Computed values

With ωB97M-V//ωB97X-D3(BJ), we obtain for bond scission in a free SnH3(OH) molecule to form SnH3 and OH (remark: not checked against measurements) a bond dissociation energy D_0 of 3.82 eV.
Calculations on the dissociation of AsO2(OH) into AsO(OH) and O in the gas phase with PBE0-D3(BJ)//ωB97X-D3(BJ) (remark: not checked against measurements) yield a bond dissociation energy D_0 of 2.81 eV.
Calculations on the gas-phase dissociation CH2NMe2 → CH3N(CH)CH3 + H (parent molecule: dimethylaminomethyl radical) with ωB97M-V//ωB97X-D3(BJ) (remark: not checked against measurements) yield a bond dissociation energy D_0 of 2.97 eV.
Calculations on the gas-phase dissociation GaHMe → GaMe + H with PBE0-D3(BJ)//ωB97X-D3(BJ) (remark: not checked against measurements) yield a bond dissociation energy D_0 of 1.60 eV.
Calculations on the gas-phase dissociation InCl2(NH2) → InCl(NH2) + Cl with PBE0-D3(BJ)//ωB97X-D3(BJ) (remark: not checked against measurements) yield a bond dissociation energy D_0 of 3.78 eV.
With ωB97M-V//ωB97X-D3(BJ), we obtain for the gas-phase dissociation AlMe2(NEt2) → AlMe2 + NEt2 (remark: not checked against measurements) a bond dissociation energy D_0 of 4.10 eV.
Calculations on the gas-phase dissociation ZrF4(NCMe) → ZrF4 + MeCN (NCMe: acetonitrile) with r2SCAN-D4//ωB97X-D3(BJ) (remark: not checked against measurements) yield a bond dissociation energy D_0 of 0.75 eV.
Calculations on bond scission in a free Ru(C2H4)(CO)3 molecule to form Ru(CO)3 and C2H4 with B2GP-PLYP-D3(BJ)//ωB97X-D3(BJ) (remark: not checked against measurements) yield a bond dissociation energy D_0 of 1.60 eV.
Calculations on the gas-phase dissociation SnCl2(OiPr) → SnCl2 + OiPr with B2GP-PLYP-D3(BJ)//ωB97X-D3(BJ) (remark: not checked against measurements) yield a bond dissociation energy D_0 of 1.42 eV.
With CCSD(T)//ωB97X-D3(BJ), we obtain for the dissociation of GaHI2 into GaHI and I in the gas phase (remark: not checked against measurements) a bond dissociation energy D_0 of 3.01 eV.
With CCSD(T)//ωB97X-D3(BJ), we obtain for the gas-phase dissociation nBu → C2H5 + C2H4 (parent molecule: butyl radical) (remark: not checked against measurements) a bond dissociation energy D_0 of 0.91 eV.
With ωB97M-V//ωB97X-D3(BJ), we obtain for the gas-phase dissociation CuH(dmap) → Cu(dmap) + H (dmap: 1-dimethylamino-2-propoxo) (remark: not checked against measurements; the double hybrid and the other functionals disagree) a bond dissociation energy D_0 of 2.31 eV.
Calculations on the gas-phase dissociation Te(OH)(OMe) → Te(OMe) + OH with ωB97M-V//ωB97X-D3(BJ) (remark: not checked against measurements) yield a bond dissociation energy D_0 of 2.82 eV.
With CCSD(T)//ωB97X-D3(BJ), we obtain for the Ge–Cl bond in gas-phase GeCl (remark: not checked against measurements; an atom's spin-orbit lowering may be too small) a bond dissociation energy D_0 of 3.97 eV.
Calculations on the gas-phase dissociation HfCp2H → HfCp2 + H with r2SCAN-D4//ωB97X-D3(BJ) (remark: not checked against measurements; a ground state's spin is unsure) yield a bond dissociation energy D_0 of 3.27 eV.
With B2GP-PLYP-D3(BJ)//ωB97X-D3(BJ), we obtain for the dissociation of InH2(PH3) into InH(PH3) and H in the gas phase (remark: not checked against measurements) a bond dissociation energy D_0 of 1.45 eV.
Calculations on the gas-phase dissociation BMe2I → BMeI + CH3 with r2SCAN-D4//ωB97X-D3(BJ) (remark: not checked against measurements) yield a bond dissociation energy D_0 of 4.09 eV.
With B2GP-PLYP-D3(BJ)//ωB97X-D3(BJ), we obtain for the gas-phase dissociation SnEtCl3 → SnCl3 + C2H5 (remark: not checked against measurements) a bond dissociation energy D_0 of 2.76 eV.
Calculations on the gas-phase dissociation GaCl(NMe2)2 → Ga(NMe2)2 + Cl with r2SCAN-D4//ωB97X-D3(BJ) (remark: not checked against measurements) yield a bond dissociation energy D_0 of 4.45 eV.
With ωB97M-V//ωB97X-D3(BJ), we obtain for the dissociation of gaseous Co(C2H4) into Co and C2H4 (remark: not checked against measurements; the double hybrid and the other functionals disagree; a ground state's spin is unsure; spin-contaminated) a bond dissociation energy D_0 of 0.80 eV.
With ωB97M-V//ωB97X-D3(BJ), we obtain for bond scission in a free Ru(CO)2(N2) molecule to form Ru(CO)2 and N2 (remark: not checked against measurements) a bond dissociation energy D_0 of 0.77 eV.
With r2SCAN-D4//ωB97X-D3(BJ), we obtain for the gas-phase dissociation Hf(NH2)2(NMe2) → Hf(NH2)2 + NMe2 (remark: not checked against measurements; the spin-orbit correction may lower a closed shell slightly too much) a bond dissociation energy D_0 of 4.11 eV.
With r2SCAN-D4//ωB97X-D3(BJ), we obtain for the dissociation of MoFCl5 into MoFCl4 and Cl in the gas phase (remark: not checked against measurements) a bond dissociation energy D_0 of 1.75 eV.
With PBE0-D3(BJ)//ωB97X-D3(BJ), we obtain for the dissociation of GeCl3Br into GeCl2Br and Cl in the gas phase (remark: not checked against measurements) a bond dissociation energy D_0 of 3.66 eV.